Crystal  Space group  Case  Functional  Remark  Result
hexagonal barium zirconium selenide  P6₃/mmc, No. 194  r2SCAN structure  r²SCAN with spin–orbit coupling + Boltzmann transport with a constant mean free path  the same calculation in r2SCAN missed its lab check; without dispersion, so weakly bound layers or chains may lie too far apart; its Fermi surface is small, so slight doping could change this greatly; it has a gap, or nearly one, in some functional, so may be no metal; the mean Hall coefficient's sign depends on the scattering that is assumed; may not be converged  apparent Hall density at T = 295 K based on the magnitude of the average R_H 0.0239 ×10²² cm⁻³; ratio of Hall mobility to mean free path (in nm) at 295 K 1.35 cm²/(V s)
PdSe  P42/m  r2SCAN structure  LAK + Boltzmann transport with a constant mean free path  the same calculation in r2SCAN missed its lab check; its Fermi surface is small, so slight doping could change this greatly; it has a gap, or nearly one, in some functional, so may be no metal  apparent Hall density at T = 295 K based on the magnitude of the average R_H 0.0115 ×10²² cm⁻³; ratio of Hall mobility to mean free path (in nm) at 295 K 4.82 cm²/(V s)
ScCuSi  Pnma, No. 62  r2SCAN structure, axes b < a < c  LAK + Boltzmann transport with a constant mean free path  the same calculation in r2SCAN missed its lab check  apparent Hall density at T = 295 K based on the magnitude of the average R_H 1.06 ×10²² cm⁻³; ratio of Hall mobility to mean free path (in nm) at 295 K 1.64 cm²/(V s)
CaAu2  Imma  r2SCAN structure, axes a < b < c  LAK + Boltzmann transport with a constant mean free path  the same calculation in r2SCAN missed its lab check  apparent Hall density at T = 295 K based on the magnitude of the average R_H 1.79 ×10²² cm⁻³; ratio of Hall mobility to mean free path (in nm) at 295 K 2.15 cm²/(V s)
monoclinic tantalum trisulfide  P2₁/m, No. 11  r2SCAN structure, axes b < a < c  LAK + Boltzmann transport with a constant mean free path  the same calculation in r2SCAN missed its lab check; without dispersion, so weakly bound layers or chains may lie too far apart; so anisotropic that a polycrystal's value can lie far from the mean; numerically unsure, as it hardly conducts in one direction  apparent Hall density at T = 295 K based on the magnitude of the average R_H 0.264 ×10²² cm⁻³
LaRhGe₃  I4mm, No. 107  r2SCAN structure  PBEsol + Boltzmann transport with a constant mean free path  the same calculation in r2SCAN missed its lab check  apparent Hall density at T = 295 K based on the magnitude of the average R_H 3.01 ×10²² cm⁻³; ratio of Hall mobility to mean free path (in nm) at 295 K 1.07 cm²/(V s)
V  Im-3m  r2SCAN structure  LAK + Boltzmann transport with a constant mean free path  the same calculation in r2SCAN missed its lab check  apparent Hall density at T = 295 K based on the magnitude of the average R_H 8.86 ×10²² cm⁻³; ratio of Hall mobility to mean free path (in nm) at 295 K 1.93 cm²/(V s)
K₄P₃  Cmcm, No. 63  r2SCAN structure, axes a < b < c  r²SCAN + Boltzmann transport with a constant mean free path  this method missed its lab check; without dispersion, so weakly bound layers or chains may lie too far apart; so anisotropic that a polycrystal's value can lie far from the mean; numerically unsure, as it hardly conducts in one direction  apparent Hall density at T = 295 K based on the magnitude of the average R_H 0.160 ×10²² cm⁻³
Zr₅Pd₉P₇  Amm2, No. 38  r2SCAN structure, axes a < c < b  LAK + Boltzmann transport with a constant mean free path  the same calculation in r2SCAN missed its lab check  apparent Hall density at T = 295 K based on the magnitude of the average R_H 0.471 ×10²² cm⁻³; ratio of Hall mobility to mean free path (in nm) at 295 K 2.47 cm²/(V s)
LaCoSi3  I4mm  r2SCAN structure  r²SCAN with spin–orbit coupling + Boltzmann transport with a constant mean free path  the same calculation in r2SCAN missed its lab check  apparent Hall density at T = 295 K based on the magnitude of the average R_H 8.26 ×10²² cm⁻³; ratio of Hall mobility to mean free path (in nm) at 295 K 0.422 cm²/(V s)
Sr₃Tl₅  Cmcm, No. 63  r2SCAN structure, axes b < a < c  HSE06 + Boltzmann transport with a constant mean free path  the same calculation in r2SCAN missed its lab check  apparent Hall density at T = 295 K based on the magnitude of the average R_H 2.18 ×10²² cm⁻³; ratio of Hall mobility to mean free path (in nm) at 295 K 0.951 cm²/(V s)
LiIr  P6̄m2, No. 187  r2SCAN structure  HSE06 + Boltzmann transport with a constant mean free path  the same calculation in r2SCAN missed its lab check; so anisotropic that a polycrystal's value can lie far from the mean; numerically unsure, as it hardly conducts in one direction  apparent Hall density at T = 295 K based on the magnitude of the average R_H 2.12 ×10²² cm⁻³
BaPt₄Ge₁₂  Im3̄, No. 204  r2SCAN structure  PBEsol + Boltzmann transport with a constant mean free path  the same calculation in r2SCAN missed its lab check  apparent Hall density at T = 295 K based on the magnitude of the average R_H 1.25 ×10²² cm⁻³; ratio of Hall mobility to mean free path (in nm) at 295 K 2.58 cm²/(V s)
YIrSn  Pnma  r2SCAN structure, axes b < a < c  HSE06 + Boltzmann transport with a constant mean free path  the same calculation in r2SCAN missed its lab check; so anisotropic that a polycrystal's value can lie far from the mean  apparent Hall density at T = 295 K based on the magnitude of the average R_H 5.20 ×10²² cm⁻³; ratio of Hall mobility to mean free path (in nm) at 295 K 0.667 cm²/(V s)
Pt₃Si  Pnma, No. 62  r2SCAN structure, axes c < a < b  HSE06 + Boltzmann transport with a constant mean free path  the same calculation in r2SCAN missed its lab check  apparent Hall density at T = 295 K based on the magnitude of the average R_H 1.67 ×10²² cm⁻³; ratio of Hall mobility to mean free path (in nm) at 295 K 1.25 cm²/(V s)
ZrNi4Zn  F-43m  r2SCAN structure  HSE06 + Boltzmann transport with a constant mean free path  the same calculation in r2SCAN missed its lab check  apparent Hall density at T = 295 K based on the magnitude of the average R_H 2.97 ×10²² cm⁻³; ratio of Hall mobility to mean free path (in nm) at 295 K 1.29 cm²/(V s)
LiCaPb  P6̄m2, No. 187  r2SCAN structure  LAK + Boltzmann transport with a constant mean free path  the same calculation in r2SCAN missed its lab check  apparent Hall density at T = 295 K based on the magnitude of the average R_H 0.415 ×10²² cm⁻³; ratio of Hall mobility to mean free path (in nm) at 295 K 4.27 cm²/(V s)
PtGe2  Pnnm  r2SCAN structure, axes c < a < b  r²SCAN with spin–orbit coupling + Boltzmann transport with a constant mean free path  the same calculation in r2SCAN missed its lab check  apparent Hall density at T = 295 K based on the magnitude of the average R_H 0.915 ×10²² cm⁻³; ratio of Hall mobility to mean free path (in nm) at 295 K 3.66 cm²/(V s)
Ni3InN  Pm-3m  r2SCAN structure  LAK + Boltzmann transport with a constant mean free path  the same calculation in r2SCAN missed its lab check  apparent Hall density at T = 295 K based on the magnitude of the average R_H 0.922 ×10²² cm⁻³; ratio of Hall mobility to mean free path (in nm) at 295 K 3.25 cm²/(V s)
Li₅Sn₂  R3̄m, No. 166  r2SCAN structure  LAK + Boltzmann transport with a constant mean free path  the same calculation in r2SCAN missed its lab check  apparent Hall density at T = 295 K based on the magnitude of the average R_H 2.41 ×10²² cm⁻³; ratio of Hall mobility to mean free path (in nm) at 295 K 1.05 cm²/(V s)
Pd5CdAs  P4/mmm  r2SCAN structure  HSE06 + Boltzmann transport with a constant mean free path  the same calculation in r2SCAN missed its lab check  apparent Hall density at T = 295 K based on the magnitude of the average R_H 2.43 ×10²² cm⁻³; ratio of Hall mobility to mean free path (in nm) at 295 K 1.62 cm²/(V s)
Ag₂ScAl  Fm3̄m, No. 225  r2SCAN structure  r²SCAN + Boltzmann transport with a constant mean free path  this method missed its lab check  apparent Hall density at T = 295 K based on the magnitude of the average R_H 2.22 ×10²² cm⁻³; ratio of Hall mobility to mean free path (in nm) at 295 K 1.99 cm²/(V s)
Chevrel-phase YMo6S8  R-3  r2SCAN structure  r²SCAN + Boltzmann transport with a constant mean free path  this method missed its lab check; so anisotropic that a polycrystal's value can lie far from the mean  apparent Hall density at T = 295 K based on the magnitude of the average R_H 0.349 ×10²² cm⁻³; ratio of Hall mobility to mean free path (in nm) at 295 K 3.76 cm²/(V s)
ZrTiAs  I4/mmm  r2SCAN structure  LAK + Boltzmann transport with a constant mean free path  the same calculation in r2SCAN missed its lab check; so anisotropic that a polycrystal's value can lie far from the mean  apparent Hall density at T = 295 K based on the magnitude of the average R_H 0.709 ×10²² cm⁻³; ratio of Hall mobility to mean free path (in nm) at 295 K 4.95 cm²/(V s)
Zr₅CuBi₃  P6₃/mcm, No. 193  r2SCAN structure  r²SCAN + Boltzmann transport with a constant mean free path  this method missed its lab check; the bands' parts of the mean Hall coefficient nearly cancel, so unequal scattering could change even its sign; so anisotropic that a polycrystal's value can lie far from the mean  apparent Hall density at T = 295 K based on the magnitude of the average R_H 5.75 ×10²² cm⁻³; ratio of Hall mobility to mean free path (in nm) at 295 K 0.447 cm²/(V s)
RhHg₂  P4/mmm, No. 123  r2SCAN structure  HSE06 + Boltzmann transport with a constant mean free path  the same calculation in r2SCAN missed its lab check  apparent Hall density at T = 295 K based on the magnitude of the average R_H 3.48 ×10²² cm⁻³; ratio of Hall mobility to mean free path (in nm) at 295 K 1.13 cm²/(V s)
vasilite (Pd₁₆S₇)  -  r2SCAN structure  HSE06 + Boltzmann transport with a constant mean free path  the same calculation in r2SCAN missed its lab check  apparent Hall density at T = 295 K based on the magnitude of the average R_H 2.35 ×10²² cm⁻³; ratio of Hall mobility to mean free path (in nm) at 295 K 0.874 cm²/(V s)
AgAuCd₂  Fm3̄m, No. 225  r2SCAN structure  HSE06 + Boltzmann transport with a constant mean free path  the same calculation in r2SCAN missed its lab check; the lattice has imaginary phonons at 295 K in one or more functionals  apparent Hall density at T = 295 K based on the magnitude of the average R_H 10.6 ×10²² cm⁻³; ratio of Hall mobility to mean free path (in nm) at 295 K 0.613 cm²/(V s)
half-Heusler MgPtSb  -  r2SCAN structure  LAK + Boltzmann transport with a constant mean free path  the same calculation in r2SCAN missed its lab check  apparent Hall density at T = 295 K based on the magnitude of the average R_H 2.45 ×10²² cm⁻³; ratio of Hall mobility to mean free path (in nm) at 295 K 2.21 cm²/(V s)
Hf₃Te₂  I4/mmm, No. 139  r2SCAN structure  r²SCAN + Boltzmann transport with a constant mean free path  this method missed its lab check; without dispersion, so weakly bound layers or chains may lie too far apart; the bands' parts of the mean Hall coefficient nearly cancel, so unequal scattering could change even its sign; so anisotropic that a polycrystal's value can lie far from the mean  apparent Hall density at T = 295 K based on the magnitude of the average R_H 4.47 ×10²² cm⁻³; ratio of Hall mobility to mean free path (in nm) at 295 K 0.506 cm²/(V s)
ZrBeSi  P6₃/mmc, No. 194  r2SCAN structure  HSE06 + Boltzmann transport with a constant mean free path  the same calculation in r2SCAN missed its lab check  apparent Hall density at T = 295 K based on the magnitude of the average R_H 0.451 ×10²² cm⁻³; ratio of Hall mobility to mean free path (in nm) at 295 K 3.08 cm²/(V s)
V₃GeC  Cmcm, No. 63  r2SCAN structure, axes a < c < b  PBEsol + Boltzmann transport with a constant mean free path  the same calculation in r2SCAN missed its lab check; so anisotropic that a polycrystal's value can lie far from the mean  apparent Hall density at T = 295 K based on the magnitude of the average R_H 2.07 ×10²² cm⁻³; ratio of Hall mobility to mean free path (in nm) at 295 K 2.06 cm²/(V s)